{"formula": "Si (100) covered by YSb", "xc": "r²SCAN with HSE06 band edges", "remark": "this method failed a lab check: a barrier's change between two nitrides or other such compounds on Si or Ge", "n-type barrier height [eV]": 0.658, "p-type barrier height [eV]": 0.461}
{"formula": "hexagonal Ti (0001) on top of cubic InAs (111)A", "xc": "r²SCAN+rVV10 with HSE06 band edges", "remark": "this method failed a lab check: a barrier's change between two metals on one substrate", "n-type barrier height [eV]": 0.0182, "p-type barrier height [eV]": 0.273}
{"formula": "Fm-3m HfN(100) on Pnnm RuAs2(101)", "xc": "r²SCAN+rVV10 with HSE06 band edges", "remark": "this method failed a lab check: a barrier's change between two metals on one substrate", "n-type barrier height [eV]": 0.634, "p-type barrier height [eV]": 0.364}
{"formula": "Mo (110)/single-layer WS2 junction", "xc": "r²SCAN+rVV10 with HSE06 band edges", "remark": "this method failed a lab check: a barrier's change between two contacts, against spectra", "n-type barrier height [eV]": 0.744, "p-type barrier height [eV]": 1.32}
{"formula": "film of amorphous Hf2Tm2O7 on 4H-SiC", "xc": "r²SCAN with hybrid band edges", "remark": "a learned potential made the glass; this method failed a lab check: barrier for electrons; 4f levels left out", "CBO (insulator − the semiconductor) [eV]": 0.545}
{"formula": "Pmmn RuB2(100) on P-3m1 TiS2(0001)", "xc": "r²SCAN+rVV10 with HSE06 band edges", "remark": "this method failed a lab check: a barrier's change between two metals on one substrate", "n-type barrier height [eV]": 0.231, "p-type barrier height [eV]": 0.383}
{"formula": "cubic PdAs2 (110) on top of tetragonal LaOF (100), fit 4", "xc": "r²SCAN+rVV10 with HSE06 band edges", "remark": "this method failed a lab check: a barrier's change between two metals on one substrate", "n-type barrier height [eV]": 3.59, "p-type barrier height [eV]": 2.80}
{"formula": "Cu (111)/Na2O (110) (antifluorite structure) interface", "xc": "r²SCAN+rVV10 with HSE06 band edges", "n-type barrier height [eV]": 1.02}
{"formula": "cubic Pt (100) on top of cubic TaRuSb (100)", "xc": "r²SCAN+rVV10 with HSE06 band edges", "remark": "this method failed a lab check: a barrier's change between two metals on one substrate", "n-type barrier height [eV]": 0.532, "p-type barrier height [eV]": 0.715}
{"formula": "hexagonal AuSn (0001) on top of rhombohedral KPrO2 (0001)", "xc": "r²SCAN+rVV10 with HSE06 band edges", "remark": "this method failed a lab check: a barrier's change between two metals on one substrate; 4f levels left out", "n-type barrier height [eV]": 4.29, "p-type barrier height [eV]": 0.731}
{"formula": "Pt(111) on LiTaO3(10−10) (lithium niobate structure)", "xc": "r²SCAN+rVV10 with HSE06 band edges", "n-type barrier height [eV]": 2.07}
{"formula": "Co (0001)/MgTiO3 (0001) (ilmenite structure) interface", "xc": "r²SCAN+rVV10 with HSE06 band edges", "n-type barrier height [eV]": 2.04}
{"formula": "cubic Au (111) on top of cubic Bi4Si3O12 (100), fit 3", "xc": "r²SCAN+rVV10 with HSE06 band edges", "remark": "this method failed a lab check: a barrier's change between two metals on one substrate", "n-type barrier height [eV]": 2.22, "p-type barrier height [eV]": 2.61}
{"formula": "In (101)/Ti-terminated CaTiO3 (010) (orthorhombic perovskite structure) interface", "xc": "r²SCAN+rVV10 with HSE06 band edges", "n-type barrier height [eV]": 0.308}
{"formula": "CdS (000-1) covered by MoSi2", "xc": "r²SCAN with HSE06 band edges", "remark": "this method failed a lab check: a barrier's change between two contacts on one III–V crystal; this method failed a lab check: a barrier's change between two nitrides or other such compounds on Si or Ge", "n-type barrier height [eV]": 0.000285, "p-type barrier height [eV]": 2.16}
{"formula": "monolayer GeS on RhTe2", "xc": "r²SCAN+rVV10 with HSE06 band edges", "remark": "this method failed a lab check: a barrier's change between two contacts, against spectra", "n-type barrier height [eV]": 1.71, "p-type barrier height [eV]": 0.688}